Simulation summary

Formula & Space group & System & Theory & Remark & Result \\
\hline
NO/Pt(111) & - & A = 1.29 nm² & r2SCAN+rVV10//rev-vdW-DF2 & - & average adsorption energy per adsorbate at a coverage of 12.4 nm⁻² (negative if bound) -1.45 eV \\
NH2 adsorbed on Ru(0001), with a full layer of H in fcc hollows & - & coverage 0.99 per nm², reacted: NH3 (with H from the surface, on Ru) & vdW-DF2 & not checked against measurements; other products may be lower & adsorption energy of the reacted state relative to the gas-phase molecule (negative if exothermic) -2.56 eV \\
reaction BC* → B* + C* on Al/Sc-terminated Al3Sc(111) & - & - & harmonic transition-state theory on r2SCAN+rVV10//rev-vdW-DF2 & the same calculation in rev-vdW-DF2 missed its lab check on barriers & log10 k_f(200 °C) in s⁻¹ 0.7; log10 k_f(300 °C) in s⁻¹ 2.8; log10 k_f(400 °C) in s⁻¹ 4.3 \\
AlMe2Cl adsorbed on hydroxylated bixbyite In2O3(111), with 3.4 bridging OH per nm² & - & adsorbed as the whole molecule, 0.56 per square nanometre & rev-vdW-DF2//r2SCAN+rVV10 & not checked against measurements; counts from the monomer, though the vapour can be largely dimers; at best metastable, as a reacted form is lower in r2SCAN+rVV10 & E_ads (negative for stable adsorption) -2.28 eV \\
wet-etch step in which HF in water breaks the Si-Cl bond of SiCl3-Cl & - & extra explicit waters: 3, etchant: 1 M, mechanism: associative & r2SCAN-D4/SMD//B3LYP-D4 & this method missed its lab check; the change with temperature is unreliable & log10 of the per-bond transition state theory rate in s⁻¹ at 80 °C in 1 M etchant 3.4 \\
(111) face of silicon with all top-layer atoms singly terminated by CH3 & - & etch step (*Si)3Si(CH3) + HF(g) + HF(g) → (*Si)2SiF(CH3) + *SiH + HF(g) (HF breaking the Si-Si back bond, with a second HF as the proton's relay), in-plane cell area of 1.15 nm² & HSE06-D3(BJ)//r2SCAN+rVV10 with a ωB97M-V cluster correction & not checked against measurements & coadsorption energy E_coads of both reactant molecules (negative = bound) -0.44 eV; ΔE_rxn with reactants and products at infinite separation 0.08 eV; reaction energy ΔE_r (free reactants to adsorbed products, desorption excluded) -0.18 eV \\
α-Ga2O3 & R-3c & interstitial W, with the pure elements as reservoirs & r2SCAN with HSE06 band edges & a lower state may be missing; an unsure finite-size correction; not checked against measurements & formation energy for E_F in the middle of the band gap 1.87 eV; q minimizing the formation energy E_f(q) at E_F = E_g/2 above the VBM 5 e \\
Ag(C3H4N2)(H2O)2⁺ (aq) & - & T-shaped, singlet, ligand bound by 1 ring N, protonated at ring N; ligand, in any protonation state: imidazole & B3LYP-D4/C-PCM with no outer waters & - & highest harmonic vibrational frequency 3843 cm⁻¹ \\
amorphous HfO2 surface bearing 6.7 OH groups per nm² & - & reaction Hf(NMe2)4 → HfC8H24N4(H)* (in which the surface's O-H bond parts, with what it took from the surface in brackets; Hf(NMe2)4 = tetrakis(dimethylamido)hafnium) at a full inhibitor layer of methoxytrimethylsilane (bound by SiMe3(OMe) + H* → SiC3H9* + CH4O; 2.5 per nm²), at a gas pressure of 10 Pa, in a 1.19 nm² simulation cell & transition-state theory on rev-vdW-DF2//r2SCAN+rVV10 & not checked against measurements; a product has no bond to the surface, and might desorb; an unconfirmed saddle; one patch of a glass that a learned potential made; the product can fall back, so it assumes a further step that takes 1 s; with estimated vibrations & log10 of the net rate per site in s⁻¹ at 150 °C, ignoring competing reactions -16.1; log10 of the net rate per site in s⁻¹ at 250 °C, ignoring competing reactions -17.0; log10 of the net rate per site in s⁻¹ at 350 °C, ignoring competing reactions -17.6 \\
a-InGaZnO4 obtained at a quenching rate of 270 K ps⁻¹ & - & Zn atom (bonded to 4 O; 3.74 Å from the defect) at an O vacancy (charge 0; the missing O was bonded to 1 In and 2 Ga; nearest metals Ga at 1.4 Å, Ga at 1.5 Å, In at 2.3 Å, In at 3.3 Å and In at 3.7 Å) & DFT (r2SCAN) & not checked against measurements; a learned potential made the glass; includes a lasting rearrangement of the glass; with the core hole its sign may differ & Zn 1s XPS binding energy shift (initial-state approximation) referenced to the mean of all Zn sites in the defect-free film -0.01 eV; initial-state Zn 1s core-level binding energy shift relative to the same atom in the defect-free structure -0.04 eV \\
Si2H6 adsorbed on Mo(110) precovered with 3.6 Br per nm² & - & 1.12 nm² cell & RPBE//rev-vdW-DF2 & the same calculation in rev-vdW-DF2 missed its lab check on clean surfaces; it may split as it lands & adsorption energy (negative values indicate binding) -0.98 eV \\
V_O defect in amorphous In-Zn oxide, In/Zn = 1/2 & - & 156-atom supercell, sample 7 & DD-PBE0 & a learned potential made the glass; not checked against measurements; the highest saddle's energy is only estimated & percolation threshold energy for long-range hopping above the most stable site, charge state +2 1.22 eV \\
porous OSG (SiCOH) with CH3/Si = 2/3 (Si27C18O45H54 cell) & - & reaction Si-O + HF → Si-F + H-O of one molecule with one Si-O bond, initial state with the molecule beside one typical 1.63 Å bond, which joins the target Si (neighbors: 3 O, 1 C) to the leaving O (neighbors: 2 Si, bond angle 133°) & r2SCAN+rVV10 & the glass is a bond-switching model & distance of the departing oxygen atom from the attacked silicon atom 1.65 Å; Si–F_mol distance at the attacked Si 3.44 Å; distance of the transferred hydrogen atom from the molecule's fluorine atom 0.96 Å; leaving O–transferred H separation 1.58 Å \\
uncharged aqueous species [Si(C6H5O2)(OH)3] & - & tetrahedral, singlet, ligand bound by 1 phenolic O, protonated at phenolic O; ligand, in any protonation state: catecholate & ωB97M-V/SMD//B3LYP-D4 with no outer waters & - & Wiberg bond order from Si to the ligand's phenolic O 0.68; min. Si–O(hydroxo) Wiberg bond order (WBO) 0.75; highest Wiberg bond index (WBI) between Si and a hydroxide ligand 0.76 \\
ZrO2 in the polar orthorhombic Pca2_1 phase & - & (001) film, ε_biax = +3%, homogeneous ferroelectric switching with a tetragonal intermediate structure & r2SCAN+rVV10 & not checked against measurements; the tetragonal structure is no minimum here, so the path may pass by others & switched charge density along c divided by two (P_s) 40.2 μC cm⁻² \\
Si(OSiH3)2F-OSiH3 + 2 HF reaction (aqueous, Si-O cleavage, SiO2 cluster model) & - & associative route in 1 M pre-associated etchant with 3 extra explicit solvent waters & ωB97M-V/SMD//B3LYP-D4 & this method missed its lab check; the change with temperature is unreliable & largest free energy barrier at 80 °C measured from the reactants or any preceding minimum 69.8 kJ/mol; decadic logarithm of the Eyring–Polanyi rate per bond in s⁻¹ at 80 °C with the pre-formed etchant complex at 1 mol dm⁻³ 2.5 \\
Zn/Zr co-substituted wurtzite Al0.75Sc0.25N with cation-site fractions of 2.08% Zn and 2.08% Zr & - & cell and ions relaxed to zero stress, single Al34Sc12ZrZnN48 SQS cell & DFT-PBEsol & - & c-axis longitudinal acoustic velocity with piezoelectric stiffening 8.78 km/s \\
the gas-phase dissociative ionization e⁻ + RuCp(SiH3)(CO)2 → Ru(SiH3)(CO)2 + Cp⁺ + 2 e⁻ & - & - & PBE0-D3(BJ)//ωB97X-D3(BJ) & not checked against measurements & reaction threshold energy from thermochemistry at 0 K 12.79 eV \\
SiHCl3* → SiHCl2* + Cl* on Ru/Si-terminated RuSi(110) with the CsCl structure & - & - & optB88-vdW//rev-vdW-DF2 & the same calculation in rev-vdW-DF2 missed its lab check; it probably has a faster way to split; DFT didn't follow the whole path & activation barrier relative to the adsorbed reactant 0.66 eV; energy of the activated complex relative to the reactant in the gas phase 0.23 eV \\
Ir(CH2CHCH2)(CO)3 + HI → IrI(CO)3 + CH3CHCH2 (gas-phase protonolysis) & - & - & ωB97M-V//ωB97X-D3(BJ) & - & Eckart tunneling correction factor for the highest transition state at 100 °C 1; Eckart tunneling correction factor for the highest transition state at 200 °C 1; Eckart tunneling correction factor for the highest transition state at 300 °C 1; Eckart tunneling correction factor for the highest transition state at 400 °C 1 \\
baddeleyite-type (P21/c) Hf0.5Zr0.5O2 with 1.56% of O sites left empty and no charge compensation of the vacancies & - & cell and ions relaxed to zero stress, single Hf16Zr16O63 SQS cell & DFT (r2SCAN) & not checked against measurements & calculated energy band gap (counting any defect levels) 1.73 eV \\
gas-phase dissociative ionization e⁻ + BMe2Cl → BMeCl + CH3⁺ + 2 e⁻ & - & - & ωB97M-V//ωB97X-D3(BJ) & not checked against measurements & reaction threshold energy from thermochemistry at 0 K 14.29 eV \\
Br atom elimination from SiClBrI upon gas-phase electron capture to leave the SiClI⁻ anion & - & - & PBE0-D3(BJ)//ωB97X-D3(BJ) & not checked against measurements & reaction threshold energy from thermochemistry at 0 K 0.79 eV \\
Zn at the coincidence heterointerface formed by Ta-terminated trigonal Ta2N(0001) and Cu(111) & - & 1 solute per 0.72 nm², 13:9 surface unit cell match, twist angle 13.9°, Ta2N strain -1.2% and -1.2% & DFT-PBEsol & the same calculation in r2SCAN missed its lab check; an idealized interface, with no sites tried inside the Ta2N; the conductor would break within itself first & effect of solute on work of separation, per solute atom, Rice-Wang (positive = cohesion-enhancing, negative = embrittling), Cu-side fracture surface carrying the solute -0.19 eV \\